Simulation summary

[DFT-r2SCAN] S at the Σ11 (113) symmetric tilt boundary about [1-10] in fcc Ir, substituting for Ir, 8.16 solute atoms per nm²: nearest-neighbor S-Ir distance (shortest) = 2.28 Å, shortest S-S contact = 2.72 Å, net Bader charge of the S solute atom = -0.23 e, GB expansion along the plane normal, referenced to the clean GB = 0.11 Å